Calculated properties

Compound	Case	Theory	Remark	Migration energy barrier to a distance of 10 Å, referenced to the lowest site [eV]
an extra Cd atom in amorphous SiO2	charge 0, mean over cells	DD-PBE0 on r2SCAN geometries	not checked against measurements; a learned potential made the glass	1.58
added Li atom in a-SiBCN (8% H)	q = +1, cell-to-cell mean	PBEsol on r2SCAN geometries	not checked against measurements; the glass is a bond-switching model; the guest binds to a flaw of the glass in some cells	1.16
added Ni atom in a-Al₂O₃	q = 0, cell-to-cell mean	PBEsol on r2SCAN geometries	not checked against measurements; a learned potential made the glass	1.95
extra Mo atom in FSG dielectric (SiOF) (7% F)	q = 0, cell-to-cell mean	r²SCAN	not checked against measurements; the glass is a bond-switching model; a saddle is unconfirmed	2.37
added Ga atom in a-Si₂N₂O	q = +1, cell-to-cell mean	HSE06 on r2SCAN geometries	not checked against measurements; a learned potential made the glass; the guest binds to a flaw of the glass in some cells	3.01
one additional Mo atom in an amorphous borosilicate network with four B atoms per 15 Si atoms	q = +1, cell-to-cell mean	r²SCAN	not checked against measurements; the glass is a bond-switching model	0.63
an extra Mo atom in phosphosilicate glass with one P to eight Si	charge +1, mean over cells	r²SCAN	not checked against measurements; the glass is a bond-switching model; an electronic state is unsure; a lower path may be missing	2.18
added Li atom in a-InGaZnO₄	q = +1, cell-to-cell mean	PBEsol on r2SCAN geometries	not checked against measurements; a learned potential made the glass	1.45
added Rb atom in a-InGaZnO₄	q = +1, cell-to-cell mean	HSE06 on r2SCAN geometries	not checked against measurements; a learned potential made the glass; a lower path may be missing	3.69
added K atom in a-TiO₂	q = +1, cell-to-cell mean	HSE06 on r2SCAN geometries	not checked against measurements; a learned potential made the glass; a lower path may be missing	3.37
added La atom in a-TiO₂	q = +3, cell-to-cell mean	r²SCAN	not checked against measurements; a learned potential made the glass; a lower path may be missing	4.47
an extra Li atom in amorphous SnO2	charge +1, mean over cells	DD-PBE0 on r2SCAN geometries	not checked against measurements; a learned potential made the glass; may be too low, as a lower state was found	1.63
Al interstitial in hydrogenated amorphous silicon nitride (a-SiN:H, 20 at.% H)	q = +1, cell-to-cell mean	r2SCAN+rVV10 on r2SCAN geometries	not checked against measurements; the glass is a bond-switching model; may be too low, as a lower state was found; a lower path may be missing; the guest binds to a flaw of the glass in some cells	3.77
added Cu atom in a-LaAlO₃	q = 0, cell-to-cell mean	HSE06 on r2SCAN geometries	not checked against measurements; a learned potential made the glass; charge or spin leaves the guest in some cells	1.49
one additional Ru atom in an amorphous borosilicate network with four B atoms per 15 Si atoms	q = 0, cell-to-cell mean	r2SCAN+rVV10 on r2SCAN geometries	not checked against measurements; the glass is a bond-switching model	1.15
interstitial Li in a-SiCN:H with 39 at.% H	q = 0, cell-to-cell mean	r2SCAN+rVV10 on r2SCAN geometries	not checked against measurements; the glass is a bond-switching model; charge or spin leaves the guest in some cells	1.23
interstitial Al atom in organosilicate glass (SiCOH) with 25% CH₂ bridges	q = 0, cell-to-cell mean	r²SCAN	not checked against measurements; the glass is a bond-switching model	2.35
one additional In atom in normal-density a-SiO₂ (bond-switching model)	q = +1, cell-to-cell mean	DD-PBE0 on r2SCAN geometries	not checked against measurements; the glass is a bond-switching model	1.12
an extra Mg atom in hydrogenated amorphous silicon carbonitride (SiCN:H) with 39% H	charge 0, mean over cells	HSE06 on r2SCAN geometries	not checked against measurements; the glass is a bond-switching model; a lower path may be missing	2.77
added Rh atom in a-HfO₂	q = +1, cell-to-cell mean	r2SCAN+rVV10 on r2SCAN geometries	not checked against measurements; a learned potential made the glass; an electronic state is unsure; a lower path may be missing	3.32
interstitial Ba in organosilicate glass (SiCOH) with a methyl-to-Si ratio of 1	q = +2, cell-to-cell mean	r2SCAN+rVV10 on r2SCAN geometries	not checked against measurements; the glass is a bond-switching model; a saddle is unconfirmed	1.36
an extra Cu atom in densified amorphous SiO2	charge 0, mean over cells	PBEsol on r2SCAN geometries	not checked against measurements; the glass is a bond-switching model	0.77
added Cu atom in a-CaMgSi₂O₆	q = 0, cell-to-cell mean	r²SCAN	not checked against measurements; a learned potential made the glass	1.30
added Li atom in a-SrTiO₃	q = +1, cell-to-cell mean	DD-PBE0 on r2SCAN geometries	not checked against measurements; a learned potential made the glass	1.43